With r2SCAN+rVV10 shifted to the HSE06 gap, we obtain for triclinic C₁₂H₃₂CuF₂N₄O₄ (P1̄) an E_onset (direct absorption, α = 1/μm) of 5.22 eV, a calculated onset energy in excess of the band gap Eg of 1.64 eV, an E_onset (direct absorption, α = 10/μm) of 5.27 eV, a direct-transition absorption coefficient α(589 nm) of 0.00 per μm and a photovoltaic efficiency limit of a 0.5 μm film from direct optical transitions of 0.0 %.
With r2SCAN+rVV10 shifted to the HSE06 gap, we obtain for triclinic C₁₇H₁₈N₄S (P1̄) a refractive index at 589 nm in a direction 23° from the a axis of 1.58, a refractive index at 589 nm in a direction 23° from the b axis of 2.15 and a refractive index n for 589 nm light polarised at 21° to the c axis of 2.26.
Calculations on cubic HfRh₃B (Pm3̄m) with r²SCAN yield an opaque-surface solar absorptance α_sol of 47 %, a visible light transmission (VLT) through a 10 nm film of 28 % and an average interband contribution to Im(ε) in the 800–2500 nm range of 26.
With r²SCAN, we obtain for Fe3Zn (P2/m) a spontaneous magnetization of 1.85 T and a spin polarization ratio at the Fermi level of -38 %.
With r2SCAN+U+rVV10, we obtain for tetragonal Cs₂MoI₂Cl₄ (I4/mmm) an atomic volume of 34.1 A^3/atom.
With r²SCAN, we obtain for Ac2Au3Al4Ge (P-4m2) a Fermi-level DOS projected onto Ac 6d orbitals (per eV per Ac atom) of 0.59, a Fermi-level DOS projected onto Ac 5f orbitals (per eV per Ac atom) of 0.098, a Fermi-level DOS projected onto Au 5d orbitals (per eV per Au atom) of 0.074, a Fermi-level DOS projected onto Al 3p orbitals (per eV per Al atom) of 0.31, a Fermi-level DOS projected onto Ge 4s orbitals (per eV per Ge atom) of 0.047 and a Fermi-level DOS projected onto Ge 4p orbitals (per eV per Ge atom) of 0.22.
Calculations on cubic Fr₂TlInBr₆ (Fm3̄m) with r2SCAN+rVV10 yield an electron effective mass mn* (density of states) of 0.79 m_e, a CB effective density of states at 300 K of 1.8e+19 cm^-3, an energy difference between the first and second conduction bands of 3.11 eV, an effective mass of holes of 0.61 m_e, a hole DOS effective mass of 2.1 m_e and a Nv at 300 K of 7.8e+19 cm^-3.
Calculations on Ba8RhAu2Zn (P2/m) with r²SCAN yield a calculated band gap of 0.00 eV.